With r2SCAN+rVV10, we obtain for a single Pd atom adsorbed on Cu(110) a shortest interatomic distance to Cu at the top of the lowest hopping barrier of 2.39 angstrom, a transition-state height above the clean surface's topmost atom, for the lowest-barrier hop of 1.24 angstrom, a Bader charge at the transition state for the most favourable hop of -0.28 e and a magnitude of the Hirshfeld atomic spin population N↑ − N↓ of the adatom at the easiest hop's saddle point of 0.00 μB.